Calculated properties

Crystal, Space group, System, measured, Theory, Remark, Calculated band gap [eV]
SnCdO₂, "P4mm, No. 99", -, -, HSE06@PBE, -, 1.18
AlB₃N₂P₂, "Cm, No. 8", -, -, r2SCAN+D3(BJ), -, 0.00
D022 VPt₃, -, -2% uniaxial strain along [110], -, PBE, -, 0.00
Sb₂Te₃, "Pnma, No. 62", -2.4% uniaxial strain along [001], "unstrained Sb2Te3 (phase not stated): band gap 0.3 eV (thermal gap, slowly crystallized samples; zero gap also reported)", HSE06@PBE, "doubtful: the k-points may have missed a band edge, or a crossing of bands", 0.60
ordered Ge₀.₅Si₀.₅O₂, "Cmmm, No. 65", -, -, PBE0, -, 5.68
Mg₂TiSiO₆, "R-3, No. 148", R-3 order with 100% unlike pairs, -, HSE06, -, 5.03
Pb4Te3Se, P-43m, -, -, HSE06+D3(BJ), -, 0.72
RbAgBi2O4, C2, -, -, RPBE+D3, -, 2.14